Simulation summary

Within r2SCAN on HSE06 geometries, a boron–magnesium defect pair (B_Al–Mg_Al) in wurtzite aluminum nitride (charge +1, spin 1, about Cs symmetry, nucleus: Mg with 4 N at 1.99 to 2.35 Å, part of the defect, 2.88 Å from the atom with the most spin) (remark: the isotropic part lacks core polarization) is found to have an isotropic ²⁵Mg hyperfine coupling a of 3.52 MHz and an axial ²⁵Mg hyperfine coupling b (A∥ = a + 2b) of -0.67 MHz.
Fe on Mg's site in MgO in Fm-3m (charge +2, spin 2, about D4h symmetry, nucleus: Mg with 6 O at 2.06 to 2.14 Å, 3.01 Å from the atom with the most spin, mean of 4 alike) was studied in PBEsol on HSE06 geometries (remark: the isotropic part lacks core polarization), where its isotropic ²⁵Mg hyperfine coupling a equals -0.41 MHz and its axial ²⁵Mg hyperfine coupling b (A∥ = a + 2b) equals -0.20 MHz.
Within r2SCAN on HSE06 geometries, a carbon–magnesium defect pair (C_O–Mg_Al) in alpha-alumina (charge -1, spin 1, about C1 symmetry, nucleus: Mg with 5 O at 1.93 to 2.17 Å and 1 C at 2.20 Å, part of the defect, 2.2 Å from the atom with the most spin) (remark: the isotropic part lacks core polarization) is found to have an isotropic ²⁵Mg hyperfine coupling a of -5.88 MHz and an axial ²⁵Mg hyperfine coupling b (A∥ = a + 2b) of -1.32 MHz.
A magnesium–nitrogen defect pair (Mg_B–N_B) in hexagonal boron nitride (at the measured lattice, charge 0, spin 1/2, about C1 symmetry, nucleus: Mg with 4 N at 1.88 to 2.20 Å, part of the defect, 2.83 Å from the atom with the most spin) was studied in HSE (remark: the isotropic part lacks core polarization), where its isotropic ²⁵Mg hyperfine coupling a equals -2.45 MHz and its axial ²⁵Mg hyperfine coupling b (A∥ = a + 2b) equals -0.45 MHz.
B on C's site next to Mg on Si's site in 4H-SiC in P63mc (4H polytype, charge 0, spin 1/2, on the hexagonal site of Si and the quasi-cubic site of C, about C1 symmetry, nucleus: Mg with 3 C at 2.05 to 2.15 Å and 1 B at 2.29 Å, part of the defect, 2.15 Å from the atom with the most spin) was studied in DD-PBE0 on HSE06 geometries (remark: this charge is never the stable one; the isotropic part lacks core polarization), where its isotropic ²⁵Mg hyperfine coupling a equals 10.4 MHz and its axial ²⁵Mg hyperfine coupling b (A∥ = a + 2b) equals -2.90 MHz.
A magnesium–nitrogen defect pair (Mg_C–N_C) in diamond (carbon) (charge +1, spin 1, about C3v symmetry, nucleus: Mg with 1 N at 1.80 Å and 11 C at 1.87 to 2.55 Å, part of the defect, 1.87 Å from the atom with the most spin) was studied in r2SCAN on HSE06 geometries (remark: the isotropic part lacks core polarization), where its isotropic ²⁵Mg hyperfine coupling a equals 9.30 MHz and its axial ²⁵Mg hyperfine coupling b (A∥ = a + 2b) equals 3.36 MHz.